{"compound": "BeAsP", "space_group": "C2/c, no. 15", "method": "HSE", "V/N [Å³ per atom]": 17}
{"compound": "Cs2TlAsTe3", "space_group": "P213", "system": "(111) surface", "method": "r2SCAN+rVV10", "surface energy γ [J m⁻²]": 0.3}